DFT results

Ti5B4C3 (P-3m1) by r2SCAN → ρ_ph(300 K) along the best-conducting direction (r2SCAN) 12.02 μΩ cm, r2SCAN electrical resistivity anisotropy ratio (max/min) 1.02, phonon contribution to the resistivity at 77 K (Ziman formula, r2SCAN meta-GGA) 0.37 μΩ cm, phonon-limited (1/ρ)(dρ/dT) at T = 300 K from r2SCAN 0.545 % per K, r2SCAN Drude scattering time τ at 300 K 31.9 fs, unscreened plasma frequency ω_p from the r²SCAN functional 3.56 eV
Nb2MoTc2 (P4mm) by r2SCAN → ρ_ph(300 K) along the best-conducting direction (r2SCAN) 6.50 μΩ cm, r2SCAN electrical resistivity anisotropy ratio (max/min) 1.31, phonon contribution to the electrical resistivity at 77 K (Ziman formula) 0.77 μΩ cm, phonon-limited (1/ρ)(dρ/dT) at T = 300 K from r2SCAN 0.381 % per K, r2SCAN Drude scattering time τ at 300 K 25.9 fs, unscreened plasma frequency ω_p from the r²SCAN functional 5.17 eV
LiNiGa2 (Fm-3m) by r2SCAN → ρ_ph(300 K) along the best-conducting direction (r2SCAN) 7.17 μΩ cm, r2SCAN electrical resistivity anisotropy ratio (max/min) 1.00, phonon contribution to the resistivity at 77 K (Ziman formula, r2SCAN meta-GGA) 1.13 μΩ cm, phonon-limited (1/ρ)(dρ/dT) at T = 300 K from r2SCAN 0.365 % per K, r2SCAN Drude scattering time τ at 300 K 12.9 fs, unscreened plasma frequency ω_p from the r²SCAN functional 7.26 eV
ScBe6C4 (R-3m) by r2SCAN → ρ_ph(300 K) along the best-conducting direction (r2SCAN) 11.08 μΩ cm, r2SCAN electrical resistivity anisotropy ratio (max/min) 1.43, phonon contribution to the resistivity at 77 K (Ziman formula, r2SCAN meta-GGA) 0.23 μΩ cm, temperature coefficient of the phonon-limited resistivity at 300 K 0.642 % per K, r2SCAN Drude scattering time τ at 300 K 22.8 fs, unscreened plasma frequency ω_p from the r²SCAN functional 4.17 eV
hexagonal WC by r2SCAN → ρ_ph(300 K) along the best-conducting direction (r2SCAN) 12.70 μΩ cm, r2SCAN electrical resistivity anisotropy ratio (max/min) 1.01, phonon contribution to the resistivity at 77 K (Ziman formula, r2SCAN meta-GGA) 0.82 μΩ cm, phonon-limited (1/ρ)(dρ/dT) at T = 300 K from r2SCAN 0.527 % per K, r2SCAN Drude scattering time τ at 300 K 39.0 fs, unscreened plasma frequency ω_p from the r²SCAN functional 3.13 eV
ReRh3Be16Al4 (P-43m, No. 215) by r2SCAN → ρ_ph(300 K) along the best-conducting direction (r2SCAN) 31.37 μΩ cm, r2SCAN electrical resistivity anisotropy ratio (max/min) 1.00, phonon contribution to the resistivity at 77 K (Ziman formula, r2SCAN meta-GGA) 1.77 μΩ cm, temperature coefficient of the phonon-limited resistivity at 300 K 0.518 % per K, r2SCAN Drude scattering time τ at 300 K 18.9 fs, unscreened plasma frequency ω_p from the r²SCAN functional 2.87 eV
LiGa2 (P6_3/mmc, No. 194) by r2SCAN → ρ_ph(300 K) along the best-conducting direction (r2SCAN) 11.32 μΩ cm, r2SCAN electrical resistivity anisotropy ratio (max/min) 2.12, phonon contribution to the resistivity at 77 K (Ziman formula, r2SCAN meta-GGA) 3.33 μΩ cm, phonon-limited (1/ρ)(dρ/dT) at T = 300 K from r2SCAN 0.353 % per K, r2SCAN Drude scattering time τ at 300 K 5.5 fs, unscreened plasma frequency ω_p from the r²SCAN functional 7.11 eV
Zr2BeBN (R-3m, No. 166) by r2SCAN → ρ_ph(300 K) along the best-conducting direction (r2SCAN) 10.49 μΩ cm
WRe3C2 (P-6m2) by r2SCAN → ρ_ph(300 K) along the best-conducting direction (r2SCAN) 15.82 μΩ cm, r2SCAN electrical resistivity anisotropy ratio (max/min) 1.20, phonon contribution to the resistivity at 77 K (Ziman formula, r2SCAN meta-GGA) 1.89 μΩ cm, phonon-limited (1/ρ)(dρ/dT) at T = 300 K from r2SCAN 0.402 % per K, r2SCAN Drude scattering time τ at 300 K 18.1 fs, unscreened plasma frequency ω_p from the r²SCAN functional 4.02 eV
Sc2NH2 (P-3m1) by r2SCAN → ρ_ph(300 K) along the best-conducting direction (r2SCAN) 23.19 μΩ cm, r2SCAN electrical resistivity anisotropy ratio (max/min) 1.16, phonon contribution to the resistivity at 77 K (Ziman formula, r2SCAN meta-GGA) 1.39 μΩ cm, phonon-limited (1/ρ)(dρ/dT) at T = 300 K from r2SCAN 0.468 % per K, r2SCAN Drude scattering time τ at 300 K 12.6 fs, unscreened plasma frequency ω_p from the r²SCAN functional 3.90 eV
Sc4O5 (I4/m, No. 87) by r2SCAN → ρ_ph(300 K) along the best-conducting direction (r2SCAN) 21.36 μΩ cm, r2SCAN electrical resistivity anisotropy ratio (max/min) 1.77, phonon contribution to the electrical resistivity at 77 K (Ziman formula) 1.44 μΩ cm, phonon-limited (1/ρ)(dρ/dT) at T = 300 K from r2SCAN 0.460 % per K, r2SCAN Drude scattering time τ at 300 K 9.1 fs, unscreened plasma frequency ω_p from the r²SCAN functional 4.23 eV
LaCu9Zn4 (I4/mcm, No. 140) by r2SCAN → ρ_ph(300 K) along the best-conducting direction (r2SCAN) 21.89 μΩ cm, r2SCAN electrical resistivity anisotropy ratio (max/min) 1.20, phonon contribution to the resistivity at 77 K (Ziman formula, r2SCAN meta-GGA) 4.58 μΩ cm, phonon-limited (1/ρ)(dρ/dT) at T = 300 K from r2SCAN 0.351 % per K, r2SCAN Drude scattering time τ at 300 K 9.1 fs, unscreened plasma frequency ω_p from the r²SCAN functional 4.68 eV